HSE06 on r²SCAN geometries run on reduced-density amorphous InGaZnO₄ (ρ = 4.75 g cm⁻³), Zn atom (bonded to 4 O; 3.61 Å from the defect) (the lower in coupling of 2 such) at interstitial H (charge +1; as a hydroxyl; nearest metals In at 2.6 Å, In at 2.6 Å, Ga at 2.8 Å, Zn at 3.4 Å and In at 3.5 Å) (remark: such values missed their lab check; a learned potential made the glass) finished: ⁶⁷Zn quadrupole coupling constant (C_Q) = -21.9 MHz